TaIrGe (space group F-43m) (temperature: 300, grain: 20) was studied in Boltzmann equation in PET-MAD, on a structure that the potential relaxed and DFT didn't, where its mean LTC in 20 nm grains at 300 K from Boltzmann transport calculations using a machine-learned force field equals 7.05 W m⁻¹ K⁻¹.